Calculated properties

hexagonal lithium antimonide in #194 | r2SCAN | rms displacement along one axis at 298 K (Li) 0.166 Å | rms displacement along one axis at 298 K (Sb) 0.099 Å
tetragonal Nd2AlO3N in #107 | r2SCAN | rms displacement along one axis at 298 K (Nd) 0.061 Å | rms displacement along one axis at 298 K (Al) 0.061 Å | rms displacement along one axis at 298 K (O) 0.074 Å | rms displacement along one axis at 298 K (N) 0.073 Å
monoclinic potassium ditellurite (K2Te2O5) in #14 | r2SCAN | rms displacement along one axis at 298 K (K) 0.133 Å | rms displacement along one axis at 298 K (Te) 0.103 Å | rms displacement along one axis at 298 K (O) 0.129 Å
hexagonal LaAg3(CN)6·3H2O in #193 | r2SCAN+rVV10 | rms displacement along one axis at 298 K (Ag) 0.166 Å | rms displacement along one axis at 298 K (La) 0.101 Å | rms displacement along one axis at 298 K (C) 0.150 Å | rms displacement along one axis at 298 K (O) 0.211 Å | rms displacement along one axis at 298 K (N) 0.160 Å | rms displacement along one axis at 298 K (H) 0.235 Å
orthorhombic Lu(SeO3)Cl in #62 | r2SCAN | rms displacement along one axis at 298 K (Lu) 0.085 Å | rms displacement along one axis at 298 K (Se) 0.093 Å | rms displacement along one axis at 298 K (Cl) 0.139 Å | rms displacement along one axis at 298 K (O) 0.120 Å
tetragonal Nb3Ga2 in #127 | r2SCAN | rms displacement along one axis at 298 K (Nb) 0.061 Å | rms displacement along one axis at 298 K (Ga) 0.062 Å
rhombohedral LaSb5O12 in #166 | r2SCAN | rms displacement along one axis at 298 K (La) 0.075 Å | rms displacement along one axis at 298 K (Sb) 0.065 Å | rms displacement along one axis at 298 K (O) 0.088 Å
NiAs-type nickel(II) telluride | r2SCAN | rms displacement along one axis at 298 K (Ni) 0.102 Å | rms displacement along one axis at 298 K (Te) 0.084 Å